DFT results

DFT-HSE06 predicts that triclinic C14H14O3P2S (P-1) has a calculated lowest direct bandgap of 4.37 eV and a calculated E_g (with SOC) of 4.35 eV.